one additional Sc atom in an sp²-bonded amorphous BN network, E_F at midgap by HSE06 on r²SCAN geometries (remark: not checked against measurements; the glass is a bond-switching model; the guest binds to a flaw of the glass in some cells; an electronic state is unsure) -> most stable charge state 1 e
Sn interstitial in hydrogenated amorphous silicon (a-Si:H, 10 at.% H), E_F at midgap by HSE06 on r²SCAN geometries (remark: not checked against measurements; a learned potential made the glass; no lower charge was tried) -> most stable charge state 0.00 e
CdTe [F-43m], Ag on an interstitial site at the Cd core of the interstitial-type Frank partial dislocation, (111) stacking fault bounded by a 1/3⟨111⟩ partial running along ⟨110⟩, minimum-energy core found, linear defect density 1 per 18.5 Å by HSE06 on r²SCAN geometries (remark: not checked against measurements) -> most stable charge state (at the core, Fermi level 65% of the way up the gap) 1 e, most stable charge state (in the bulk, Fermi level 65% of the way up the gap) 1 e
Co atom dissolved interstitially in amorphous GeS2, E_F at midgap by HSE06 on r²SCAN geometries (remark: not checked against measurements; a learned potential made the glass; the guest binds to a flaw of the glass in some cells) -> most stable charge state 0.00 e
Ga atom dissolved interstitially in amorphous Zn2SiO4, E_F at midgap by r2SCAN (remark: not checked against measurements; a learned potential made the glass) -> most stable charge state 3 e
added rhodium atom in borosilicate glass with B:Si = 4:15, E_F at midgap by r²SCAN+rVV10 on r²SCAN geometries (remark: not checked against measurements; the glass is a bond-switching model) -> most stable charge state 1 e
an extra Sc atom in organosilicate glass (SiCOH) with one methyl group to three Si, Fermi level at mid-gap by PBEsol on r²SCAN geometries (remark: not checked against measurements; the glass is a bond-switching model; a higher charge may be more stable) -> most stable charge state 1 e
Co atom dissolved interstitially in amorphous MgAl2O4, E_F at midgap by DD-PBE0 on r²SCAN geometries (remark: not checked against measurements; a learned potential made the glass) -> most stable charge state 2 e
Si [Fd-3m], interstitial ruthenium atom at a 90° Shockley partial dislocation, Burgers vector 1/6⟨112⟩, line along ⟨110⟩, glide plane (111), core structure: glide set, with the single-period reconstruction, one defect per 15.4 Å of line by HSE06 on r²SCAN geometries (remark: not checked against measurements) -> most stable charge state (at the core, Fermi level at mid-gap) 0.00 e, most stable charge state (in the bulk, Fermi level at mid-gap) 0.00 e, transition level above the bulk valence band (+1/0, in the bulk) 0.12 eV, transition level above the bulk valence band (0/-1, in the bulk) 1.14 eV
extra Co atom in phosphosilicate glass with one P to eight Si, E_F at midgap by DD-PBE0 on r²SCAN geometries (remark: not checked against measurements; the glass is a bond-switching model) -> most stable charge state 2 e
SiC [P63mc], interstitial Ni at the Si core of the vacancy-type Frank partial dislocation, 4H, 1/4[0001] Burgers vector, ⟨11-20⟩ line, (0001) fault, lowest core configuration found, one defect per 12.3 Å of dislocation line by HSE06 on r²SCAN geometries (remark: not checked against measurements) -> most stable charge state (at the core, Fermi level at mid-gap) 1 e, most stable charge state (in the bulk, Fermi level at mid-gap) 0.00 e, transition level above the bulk valence band (+2/+1, at the core) 1.15 eV, transition level above the bulk valence band (+1/0, at the core) 1.62 eV, transition level above the bulk valence band (+2/+1, in the bulk) 0.38 eV, transition level above the bulk valence band (+1/0, in the bulk) 0.70 eV
AlAs [F-43m], substitutional Fe on the Al site at the Al-core 30° Shockley partial, Burgers vector 1/6⟨112⟩, line along ⟨110⟩, glide plane (111), core structure: glide set, with its core atoms paired along the line, one defect per 16.1 Å of line by HSE06 on r²SCAN geometries (remark: not checked against measurements) -> most stable charge state (at the core, Fermi level at mid-gap) 1 e, most stable charge state (in the bulk, Fermi level at mid-gap) -1 e, transition level above the bulk valence band (0/-1, in the bulk) 0.82 eV